HfO2, Be migration by the interstitial mechanism, polar orthorhombic, charge +2; RPA+ on r2SCAN's orbitals (remark: this method missed its lab check); barrier height for migration in the [0 0 1] direction 0.87 eV
cubic Cd3ZnTe4 [P-43m, no. 215], (100) slab, top layer half a plane of Cd, then 2 Te, from the bulk band edges; HSE06; ionisation energy 5.48 eV
zinc-blende GaAs [F-43m], Si on Ga's site next to a vacancy of As; HSE06 (remark: Si_Ga–v_As(-1) can rearrange into a lower defect; Si_Ga–v_As can rearrange into a lower defect); total spin moment for q = -1 1 μB
gamma-tantalum oxynitride, substitutional C impurity at the N site (CN), crystallographic site 4i, (x, y, z) = (0.26, 0, 0.15); r2SCAN with HSE06 band edges (remark: further charges may be stable); no-phonon line energy for electron trapping by the defect in charge state 0 2.20 eV; reorganization energy for electron capture by the q = 0 defect 0.64 eV; average vibrational quantum for electron capture by a centre of charge 0 60 meV; lower bound on the Huang–Rhys factor S for electron capture in charge state 0 10.5; classical energy barrier to non-radiative electron capture by the defect in charge state 0 0.96 eV; photoluminescence peak energy for radiative recombination of a conduction-band electron with the defect in charge state 0 1.57 eV
Ti0.75Re0.25 [P63/mmc, no. 194], substitutionally disordered alloy; r²SCAN (remark: The cell didn't keep the structure that is given, since the atoms of one kind of site moved 0.41 Å together, its atoms lie 0.40 Å (rms) from their sites and it was strained by 11%, so its values are those of a distorted form); enthalpy of formation -0.19 eV per atom
YNiGe3 [Cmmm], (010) surface, ending in 2 Ge over Ni; r²SCAN; vacuum work function 5.26 eV
orthorhombic Zr6ON2 [Pnnm, no. 58]; r²SCAN; calculated band-gap energy 0.00 eV
θ-alumina [C2/m, no. 12], Cl_i migration, q=+1; r²SCAN; ΔEm ([0 1 0] direction) 0.24 eV; activation barrier for migration along the (2 0 -1) plane (upper bound) 2.51 eV; upper bound for the barrier height of long-range 3-D migration 2.73 eV
wurtzite-derived Mg2SbN3, substitutional Si impurity at the Sb site (SiSb), reservoirs: phases into which the host would decompose; r2SCAN with HSE06 band edges; E_form at the VBM (q = +3) 1.68 eV; E_form at the VBM (q = +2) 1.42 eV; E_form at the VBM (q = 0) 1.70 eV; E_form at the VBM (q = -1) 2.97 eV
2H-barium nickelate, substitutional N impurity at the O site (NO); r2SCAN with HSE06 band edges; number of unpaired electrons per defect of charge +1 0.00; number of unpaired electrons per defect of charge 0 1; number of unpaired electrons per defect of charge -1 0.00
orthorhombic TaPt3 [Pmmn, no. 59], (010) slab, top layer half a plane of Pt, then TaPt; r²SCAN; vacuum work function 4.83 eV
cubic Mo3Al2C [P4132, no. 213], (100) slab, top layer half a plane of MoC, then Al; r²SCAN; vacuum work function 4.19 eV